crystal	symmetry	system	functional	result
tetragonal Hg2SiTe4	I-42m	-	HSE06	lattice constant a 6.511 Å; lattice constant c 11.44 Å; density 6.432 g/cm³; mean distance to the nearest neighbour 2.612 Å; shortest distance between two atoms 2.518 Å
wolframite-type MgWO4	P2/c	Sr substituting for W, 1 in 8	HSE06	lattice constant a 4.819 Å; lattice constant b 5.825 Å; lattice constant c 4.963 Å; mean distance from the doped site to its 6 nearest neighbours 2.520 Å; change in volume per atom 6.221 %
LiNbO3-type ZnGeO3	R3c	Si at the Ge position, 1 in 8	r2SCAN	lattice constant a 4.995 Å; lattice constant c 12.97 Å; mean distance from the doped site to its 6 nearest neighbours 1.827 Å; change in volume per atom -1.423 %
rhombohedral GaS	R-3m	I at the S position, 1 in 14	r²SCAN+rVV10	lattice constant a 3.610 Å; lattice constant c 23.67 Å; mean distance from the doped site to its 3 nearest neighbours 2.760 Å; change in volume per atom 3.041 %
GaSb-I	-	Ag at the Ga position, 12.5% Ag	r2SCAN	lattice constant a 6.142 Å; mean distance from the doped site to its 4 nearest neighbours 2.673 Å; change in volume per atom 0.507 %
tetragonal InBN2	I-42d	P at the N position, 1 in 16	r2SCAN	lattice constant a 4.580 Å; lattice constant c 7.678 Å; mean distance from the doped site to its 2 nearest neighbours 1.927 Å; change in volume per atom 4.340 %
tetragonal Ir3ZnGa2	P4/mmm	-	r2SCAN	lattice constant a 3.015 Å; lattice constant c 9.036 Å; density 15.80 g/cm³; mean distance to the nearest neighbour 2.590 Å; shortest distance between two atoms 2.569 Å
tetragonal Sr2IrAuC	P4/mmm	Ba at the Sr position, 1 in 12	r2SCAN	lattice constant a 5.519 Å; lattice constant c 3.837 Å; mean distance from the doped site to its 2 nearest neighbours 2.860 Å; change in volume per atom 1.145 %
rhombohedral Y8Ge3PS4	R-3m	-	r2SCAN	lattice constant a 8.082 Å; lattice constant c 19.74 Å
Ga6NP5	C222	-	r2SCAN	lattice constant a 5.302 Å; lattice constant b 15.80 Å; lattice constant c 5.297 Å
tetragonal Ba2ScAgO4	P4/mmm	Ca at the Sc position, 1 in 4	r2SCAN	lattice constant a 4.173 Å; lattice constant c 8.487 Å; mean distance from the doped site to its 6 nearest neighbours 2.236 Å; change in volume per atom 3.081 %
cubic Nb	Im-3m	Al at a substitutional site, 1 in 32	r2SCAN	lattice constant a 3.298 Å; mean distance from the doped site to its 8 nearest neighbours 2.860 Å; change in volume per atom -0.590 %